Computed values

## Bi$_2$Se$_3$O$_{10}$ [#15], point defect As$_{Bi}$, 1 in 4
HSE06 results
remark: doubtful: the result may have an error that comes from the set-up or the analysis
mean dopant-site bond length (CN = 7): 2.482 Å

## barium indium oxide (Ba$_2$In$_2$O$_5$) [#12], point defect K$_{Ba}$, 12.5% K
HSE06 results
remark: doubtful: the result may have an error that comes from the set-up or the analysis
mean dopant-site bond length (CN = 7): 2.970 Å

## B-type yttrium sesquioxide, point defect Au$_{Y}$ (site 1 of 3), 16.7% Au
r²SCAN results
remark: doubtful: the cells may differ in a second way, such as a distortion that only some of them made, so their differences needn't come from the stated change
mean dopant-site bond length (CN = 7): 2.515 Å
volume change per atom: 1.150 %

## Y$_2$C$_3$N$_6$ [#12], point defect Ru$_{Y}$, 1 in 6
r²SCAN results
remark: doubtful: the result may have an error that comes from the set-up or the analysis
mean dopant-site bond length (CN = 7): 2.254 Å

## Sr$_4$Pt$_3$P [#25], point defect Hf$_{Sr}$ (next to 4 P and 3 Pt), 1 in 16
r²SCAN results
remark: doubtful: the result may have an error that comes from the set-up or the analysis
mean dopant-site bond length (CN = 7): 2.938 Å

## CaAuBi [#36], point defect Mg$_{Au}$, 1 in 8
r²SCAN results
mean dopant-site bond length (CN = 7): 3.118 Å

## beta-ZrSi [Cmcm], Cd substituting for Zr, 25% Cd
r²SCAN results
remark: doubtful: the result may have an error that comes from the set-up or the analysis
mean dopant-site bond length (CN = 7): 2.879 Å

## Zr$_2$TiPd$_2$Ni$_2$As$_4$ [#1], point defect C$_{As}$ (7-fold site), 1 in 12
r²SCAN results
remark: doubtful: a label or description may not fit the structure that was computed
mean dopant-site bond length (CN = 7): 2.440 Å

## Nb$_5$Te$_4$ [#87], point defect Mg$_{Nb}$ (7-fold site), 1 in 15
r²SCAN results
remark: doubtful: the cells may differ in a second way, such as a distortion that only some of them made, so their differences needn't come from the stated change
mean dopant-site bond length (CN = 7): 2.967 Å